Computed values

wurtzite beryllium selenide, biaxial ε$_∥$ = -1.5%, (0001) plane; DFT-PBEsol; a-axis lattice constant 3.565 Å; c 6.003 Å; mass density 4.423 g/cm^3; average nearest-neighbor distance ⟨d$_{NN}$⟩ 2.199 Å; distance from beryllium to the closest atom in its first coordination shell 2.199 Å; longest Be bond length in the first coordination shell 2.228 Å [measured: unstrained BeSe (sphalerite, F-43m): density = 4.315 g/cm³]